DFT results

Calculations on Hf4InSnC2 in #187 with r²SCAN yield a Fermi-level DOS projected onto Hf 5d orbitals (per eV per Hf atom) of 0.45, a Fermi-level DOS projected onto In 5s orbitals (per eV per In atom) of 0.022, a Fermi-level DOS projected onto In 5p orbitals (per eV per In atom) of 0.17, a Fermi-level DOS projected onto Sn 5s orbitals (per eV per Sn atom) of 0.033, a Fermi-level DOS projected onto Sn 5p orbitals (per eV per Sn atom) of 0.26 and a Fermi-level DOS projected onto C 2p orbitals (per eV per C atom) of 0.050. Calculations on BaCaPd2Zn2 in #164 with r²SCAN yield an E_form of -0.57 eV/atom.